Calculated properties

BEEF-vdW + harmonic transition-state theory on rescaled rev-vdW-DF2 geometries and vibrations gives migration of the N atom deeper into Ti at its (0001) surface (nitrogen at 1.9 atoms per nm², moving from its lowest energy minimum at depths up to 2.15 Å to its lowest at depths of 2.15 to 4.3 Å) (remark: the same calculation in rev-vdW-DF2 missed its lab check; magnetic, but relaxed without spin) a log10 of the rate constant in s⁻¹ (200 °C) of -4.0, a log10 of the rate constant in s⁻¹ (300 °C) of -1.0 and a log10 of the rate constant in s⁻¹ (400 °C) of 1.1.
transition-state theory on r2SCAN+rVV10 gives the reaction Si-H + HBr → Si-Br + H2 of one molecule with one Si-H bond in a-SiC:H with 42 at.% H (modeled as Si40C44H60) (for one reaction site picked to give a low-energy product, where H bonded to 1 Si is displaced from Si bonded to 1 H and 3 C, breaking a 1.49 Å bond) (remark: not checked against measurements; the glass is a bond-switching model; may be several orders of magnitude too high; no tunnelling or back reaction) a log10 of the rate constant in s⁻¹ (once the molecule is beside the bond, 25 °C) of 5.5 and a log10 of the rate per bond in s⁻¹ (in equilibrium with the gas at 1 bar, 25 °C) of -6.8.
BEEF-vdW + harmonic transition-state theory on rescaled rev-vdW-DF2 geometries and vibrations predicts that outward diffusion of B at the ferromagnetic Ni(111) surface (B areal density 2.1 nm⁻², from the energetically preferred site 2.15–4.3 Å below the surface to that in the top 2.15 Å) (remark: not checked against measurements) has a log10 of the rate constant in s⁻¹ (200 °C) of -1.2, a log10 of the rate constant in s⁻¹ (300 °C) of 1.3 and a log10 of the rate constant in s⁻¹ (400 °C) of 3.1.
transition-state theory on r2SCAN+rVV10 gives the reaction Si-O + NH3 → Si-NH2 + H-O of one molecule with one Si-O bond in densified non-crystalline SiO2 (for one 1.63 Å Si–O bond selected for low product energy, attacked Si coordinated by 4 O, leaving O by 2 Si, Si–O–Si angle 138°) (remark: not checked against measurements; the glass is a bond-switching model; other bonds change too; may be several orders of magnitude too high; includes the molecule's move from another atom, where it may react more easily; no tunnelling or back reaction) a log10 of the rate constant in s⁻¹ (once the molecule is beside the bond, 25 °C) of -0.3.